Simulation summary

| formula | symmetry | functional | reflectance at 450 nm [%] | reflectance at 550 nm [%] | reflectance at 633 nm [%] | reflectance at 650 nm [%] |
|---|---|---|---|---|---|---|
| AuCu3-type ScIn₃ | - | r2SCAN | 60 | 71 | 72 | 72 |
| Sr₃Mg₂Bi₄ | C2/m, monoclinic | r²SCAN+rVV10 | 45 | 40 | 36 | 36 |
| LiMgPdSb | F4̄3m, cubic | r2SCAN | 51 | 46 | 44 | 43 |
| Sr₂RhCu | Amm2, orthorhombic | r2SCAN | 44 | 45 | 49 | 49 |
| ScZr₂B₆ | P6/mmm, hexagonal | r2SCAN | 46 | 47 | 44 | 44 |
| CsPdHg₃ | Pm3̄m, cubic | r2SCAN | 47 | 34 | 42 | 44 |
| TaCo₂Pd | P4/mmm, tetragonal | r2SCAN | 66 | 65 | 65 | 65 |
| Mg₂ZrZn | P4mm, tetragonal | r2SCAN | 62 | 59 | 57 | 56 |
| CaSn5 | Cmmm | r2SCAN | 73 | 74 | 77 | 77 |
| Pd8SbSe2 | C2/m | r2SCAN | 50 | 55 | 60 | 61 |
| rock-salt nickel monohydride | - | r2SCAN | 47 | 51 | 55 | 56 |
| AgAuSe | C2/m, monoclinic | r2SCAN | 36 | 35 | 36 | 35 |
| Pd₃Cu₃Al₂ | Pmmm, orthorhombic | r2SCAN | 54 | 60 | 63 | 64 |
| MgZnGe | Pnma, orthorhombic | r2SCAN | 66 | 59 | 56 | 56 |
| Ca₂Au₂Al₆Si₃ | I4mm, tetragonal | r2SCAN | 56 | 51 | 50 | 50 |
| IrPd₂Zn₃Ga₃ | P6̄2m, hexagonal | r2SCAN | 55 | 59 | 62 | 62 |
| HfNbS₄ | C2/m, monoclinic | r²SCAN+rVV10 | 30 | 36 | 34 | 33 |
| SrMgAgAl₂ | Imm2, orthorhombic | r2SCAN | 58 | 62 | 59 | 57 |
| Pd₃PtSi₄ | Pm, monoclinic | r2SCAN | 49 | 45 | 45 | 45 |
| Ca₃Al₄Si₂ | P6̄2m, hexagonal | r2SCAN | 59 | 56 | 57 | 57 |
| Ni₃PtGa₂ | Cmmm, orthorhombic | r2SCAN | 48 | 59 | 62 | 62 |
| CaCu₆Ga₄ | P6̄m2, hexagonal | r2SCAN | 55 | 69 | 73 | 73 |
| YPd₆Sn₄ | P6̄m2, hexagonal | r2SCAN | 47 | 55 | 51 | 50 |
| CmIr₃P | I4mm, tetragonal | r2SCAN | 51 | 53 | 56 | 57 |